{"compound": "monoclinic NTiZr3 (110) surface", "space_group": "C2/m", "system": "N termination above Ti and, on the other side, Zr termination above Zr, Zr and Zr", "method": "r2SCAN", "averaged surface energy E_surf [J/m^2]": 1.95, "mean tensile surface stress τ (in-plane average) [N/m]": 1.3}
{"compound": "ZnBeSi2N4", "space_group": "I-4", "system": "(110) surface, ending in N over BeSi and, on the other side, ending in ZnSiN2 over N", "method": "r2SCAN", "averaged surface energy E_surf [J/m^2]": 2.42, "position of filled surface states above the valence band edge [eV]": 0.57, "depth of empty surface states below the conduction band minimum [eV]": 0.29, "mean tensile surface stress τ (in-plane average) [N/m]": -0.3}
{"compound": "rhombohedral Co3IrZr2 (10-11) surface", "space_group": "R-3m", "system": "Co2Ir termination above Zr and, on the other side, Zr termination above Co", "method": "r2SCAN", "averaged surface energy E_surf [J/m^2]": 2.39, "mean tensile surface stress τ (in-plane average) [N/m]": 1.4}
{"compound": "PrNi4Cd", "space_group": "F-43m", "system": "(111) surface, ending in Ni over Pr and, on the other side, ending in Cd over 3 Ni", "method": "r2SCAN", "averaged surface energy E_surf [J/m^2]": 1.69, "mean tensile surface stress τ (in-plane average) [N/m]": 2.2}
{"compound": "hexagonal InNiTh (0001) surface", "space_group": "P-62m", "system": "Th3Ni termination above Ni2In3 and, on the other side, Ni2In3 termination above Th3Ni", "method": "r2SCAN", "averaged surface energy E_surf [J/m^2]": 1.55, "mean tensile surface stress τ (in-plane average) [N/m]": 2.2}
{"compound": "orthorhombic Nb5Zr (010) surface", "space_group": "Cmmm", "system": "2 Nb termination above 2 Nb and, on the other side, ZrNb termination above 2 Nb", "method": "r2SCAN", "averaged surface energy E_surf [J/m^2]": 1.98, "mean tensile surface stress τ (in-plane average) [N/m]": 1.5}
{"compound": "Ag3CrF7", "space_group": "Cm", "system": "(110) surface, ending in AgF over F, Ag and F and, on the other side, ending in F over Ag", "method": "r2SCAN", "averaged surface energy E_surf [J/m^2]": 0.43, "mean tensile surface stress τ (in-plane average) [N/m]": 0.2}
{"compound": "tetragonal AgAl4Au3Y2 (100) surface", "space_group": "P-4m2", "system": "YAgAuAl2 termination above YAu2Al2 and, on the other side, YAu2Al2 termination above YAgAuAl2", "method": "r2SCAN", "averaged surface energy E_surf [J/m^2]": 1.42, "mean tensile surface stress τ (in-plane average) [N/m]": 1.3}
{"compound": "hexagonal InPdY (11-21) surface", "space_group": "P-62m", "system": "2 Pd termination above 2 Y and, on the other side, PdIn termination above Y", "method": "r2SCAN", "averaged surface energy E_surf [J/m^2]": 1.14, "mean tensile surface stress τ (in-plane average) [N/m]": 1.1}
{"compound": "orthorhombic Fe5P3Zr (101) surface", "space_group": "Pnma", "system": "P termination above Fe and ZrP and, on the other side, ZrFe termination above FeP", "method": "r2SCAN", "averaged surface energy E_surf [J/m^2]": 1.93, "mean tensile surface stress τ (in-plane average) [N/m]": -0.2}
{"compound": "tetragonal AgCu3Sc4 (100) surface", "space_group": "P4/mmm", "system": "Ag (out of Cu3Ag) termination above 4 Sc and, on the other side, 3 Cu (out of Cu3Ag) termination above 4 Sc", "method": "r2SCAN", "averaged surface energy E_surf [J/m^2]": 1.65, "mean tensile surface stress τ (in-plane average) [N/m]": 1.2}
{"compound": "Cu3Au-type Pt3Zn (110) surface", "system": "PtZn termination above 2 Pt and, on the other side, 2 Pt termination above PtZn", "method": "r2SCAN", "averaged surface energy E_surf [J/m^2]": 1.88, "mean tensile surface stress τ (in-plane average) [N/m]": 1.4}
{"compound": "orthorhombic LaPd4Sb (001) surface", "space_group": "Cmmm", "system": "LaPd2 termination above Pd2Sb and, on the other side, Pd2Sb termination above LaPd2", "method": "r2SCAN", "averaged surface energy E_surf [J/m^2]": 1.21, "mean tensile surface stress τ (in-plane average) [N/m]": 1.5}
{"compound": "tetragonal Ag2GaInSe4 (102) surface", "space_group": "I-4", "system": "Se termination above Ag2InGaSe2", "method": "r2SCAN+rVV10", "averaged surface energy E_surf [J/m^2]": 0.51, "position of filled surface states above the valence band edge [eV]": 0.13, "mean tensile surface stress τ (in-plane average) [N/m]": 0.4}
{"compound": "Fe13Ge3", "space_group": "Pm-3m", "system": "(100) surface, ending in Fe2Ge2 over 4 Fe and, on the other side, ending in 4 Fe over Fe3Ge", "method": "r2SCAN", "averaged surface energy E_surf [J/m^2]": 1.86, "mean tensile surface stress τ (in-plane average) [N/m]": 2.0}
{"compound": "Ba3Sc2TaO9", "space_group": "P-3m1", "system": "(10-10) surface, ending in half a plane of O over BaScO, 2 O and BaTaO", "method": "r2SCAN", "averaged surface energy E_surf [J/m^2]": 1.16, "mean tensile surface stress τ (in-plane average) [N/m]": 0.8}
{"compound": "full-Heusler HfNi2Sn (100) surface", "system": "HfSn termination above 2 Ni and, on the other side, 2 Ni termination above HfSn", "method": "r2SCAN", "averaged surface energy E_surf [J/m^2]": 2.00, "mean tensile surface stress τ (in-plane average) [N/m]": 2.0}
{"compound": "triclinic Ag2AsPSe4 (011) surface", "space_group": "P1", "system": "Se termination above Se and As and, on the other side, Ag termination above Se", "method": "r2SCAN+rVV10", "averaged surface energy E_surf [J/m^2]": 0.38, "mean tensile surface stress τ (in-plane average) [N/m]": 0.2}
{"compound": "Nb3B4", "space_group": "Immm", "system": "(011) surface, ending in B over B and B and, on the other side, ending in Nb over Nb and Nb", "method": "r2SCAN", "averaged surface energy E_surf [J/m^2]": 3.70, "mean tensile surface stress τ (in-plane average) [N/m]": 2.5}
{"compound": "Mn2VGa", "space_group": "Fm-3m", "system": "(100) surface, ending in VGa over 2 Mn and, on the other side, ending in 2 Mn over VGa", "method": "r2SCAN", "averaged surface energy E_surf [J/m^2]": 1.77, "mean tensile surface stress τ (in-plane average) [N/m]": 1.9}
{"compound": "tetragonal CrRhTi2 (001) surface", "space_group": "P4/mmm", "system": "Ti termination above Cr and, on the other side, Rh termination above Ti", "method": "r2SCAN", "averaged surface energy E_surf [J/m^2]": 2.37, "mean tensile surface stress τ (in-plane average) [N/m]": 0.6}
{"compound": "orthorhombic LaNi4Si (001) surface", "space_group": "Cmmm", "system": "LaNi2 termination above Ni2Si and, on the other side, Ni2Si termination above LaNi2", "method": "r2SCAN", "averaged surface energy E_surf [J/m^2]": 1.88, "mean tensile surface stress τ (in-plane average) [N/m]": 2.6}
{"compound": "hexagonal AgAl3Sc3Si2 (11-20) surface", "space_group": "P-62m", "system": "Sc termination above AgSi2 and, on the other side, 2 Sc termination above Al", "method": "r2SCAN", "averaged surface energy E_surf [J/m^2]": 1.27, "mean tensile surface stress τ (in-plane average) [N/m]": 1.6}
{"compound": "hexagonal Ge3Nd2Zn6 (11-21) surface", "space_group": "P-62m", "system": "Zn termination above Ge and, on the other side, 4 Zn termination above Zn", "method": "r2SCAN", "averaged surface energy E_surf [J/m^2]": 1.00, "mean tensile surface stress τ (in-plane average) [N/m]": 1.0}